DFT results

Within hybrid DFT (HSE06), a (010)-oriented surface of monoclinic Ir-Sn compound Ir<sub>2</sub>Sn<sub>3</sub> in #15 (12.0 Å film) is found to have a theoretical band gap of 0.00 eV.